We ran DFT-PBEsol on Ag3Pt (Pm-3m) and found that its formation energy from the elements is 0.01 eV atom⁻¹.
When NaTaSe3 (R3c) is calculated with BLYP (remark: doubtful: it includes the strain energy of another functional's geometry), the formation energy from the elements is -0.79 eV atom⁻¹.
We ran DFT-PBEsol on CaMgAsI (Pmm2) (remark: doubtful: it includes the strain energy of another functional's geometry) and found that its formation energy from the elements is -0.90 eV atom⁻¹.
When NiCr3O7 (R-3) is calculated with PBE+U, the formation energy from the elements is -1.79 eV atom⁻¹.